First-principles data

At the r2SCAN+rVV10 level, hexagonal C$_{9}$H$_{21}$O$_{4}$P [P6$_{3}$, #173] shows an electron effective mass of 6.80 electron masses.